Computed values

With GGA-PBEsol, we obtain for trigonal lithium metaniobate (remark: doubtful) an electron effective mass of 1.47 m0.
Calculations on GeSiN2 [P3m1] with optB88-vdW yield an electron effective mass of 0.53 m0.
Calculations on MgFBr [P63/mmc] (+2.4% uniaxial strain along [1-100]) with LAK yield an electron effective mass of 0.39 m0.
Calculations on KLaTi2O6 [Amm2] (+1.12% shear strain between [100] and [001]) with PBEsol+U yield an electron effective mass of 1.03 m0.
With r2SCAN+D3(BJ), we obtain for α-Bi2SeO5 (-3% biaxial strain in the (100) plane) an electron effective mass of 0.69 m0.
With r²SCAN, we obtain for NaAg3I4 [P-43m] (+1.5% biaxial strain in the (001) plane) an electron effective mass of 0.24 m0.
Calculations on MgPb4S3Se2 [Cm] (+1.5% shear strain between [001] and [010]) with r²SCAN yield an electron effective mass of 0.23 m0.
Calculations on Sn5Ge3O8 [P4mm] (P4mm order with 50% unlike pairs) with vdW-DF-cx yield an electron effective mass of 0.30 m0.
With GLLB-SC, we obtain for K2AgBi [Cmcm] (-1.5% uniaxial strain along [100]) an electron effective mass of 0.21 m0.
Calculations on Ba2BiTaS6 [Fm-3m] with GGA-PBE (remark: doubtful) yield an electron effective mass of 0.64 m0.
With r²SCAN, we obtain for cubic lanthanum aluminium oxide [Pm-3m] (+2% biaxial strain in the (111) plane, other dimensions held) an electron effective mass of 0.58 m0.
Calculations on ZrSn2SiO8 [P3m1] (on the lattice of TiSn2SiO8) with GGA-PBEsol yield an electron effective mass of 0.74 m0.